Simulation summary

Within PBEsol, the (010) facet of AuCuSn₂ (space group Imm2) (d_slab = 10.5 Å) is found to have an electronic density of states near the Fermi level (within about 0.2 eV) of 0.454 states/eV per atom. HfTaC₂ (space group P4/mmm) was studied in PBE, where its lattice parameter a equals 3.229 Å, its cell parameter along the c axis equals 4.545 Å, its ρ equals 13.44 g/cm^3, its average nearest-neighbor distance ⟨d_NN⟩ equals 2.272 Å and its minimum distance between any two atoms equals 2.272 Å. As measured, Ta0.5Hf0.5C (alloy, rock salt, Fm-3m) has a density of 13.6 g/cm³ (X-ray diffraction). A neutral Co vacancy defect in IrCoCu₂Al₄ (space group Cmm2) (32-atom supercell, referenced to the pure elements) was studied in r2SCAN, where its formation energy equals 2.04 eV. Within PET-OMat-S (machine-learned potential), BaSrZnAs₂ (space group P3m1) is found to have a polycrystalline shear modulus in the Voigt-Reuss-Hill approximation of 17.62 GPa, a Young's modulus E in the Hill approximation of 45.29 GPa, an elastic modulus C11 of 63.33 GPa, an elastic modulus C12 of 34.85 GPa, an elastic modulus C13 of 21.65 GPa and an elastic modulus C33 of 43.82 GPa.